{"formula": "KInBr4 (potassium tetrabromoindate)", "sg": "Pnna", "xc": "HSE06", "calculated least direct gap [eV]": 4.10, "calculated band gap with spin-orbit coupling [eV]": 3.93, "calculated least direct gap with spin-orbit coupling [eV]": 3.93}
{"formula": "Hg4InBr", "sg": "P-1", "xc": "r2SCAN", "absorption of a small sphere in water (400 to 700 nm) [μm²/μm³]": 14, "absorption of a small sphere in water (700 to 1350 nm) [μm²/μm³]": 3.4}